Simulation summary

- orthorhombic AgAlO2, -1.2% equibiaxial strain in (001): r2SCAN longest distance from O to its first shell of neighbours 1.758 Å, strain normal to the (001) plane 1.195 %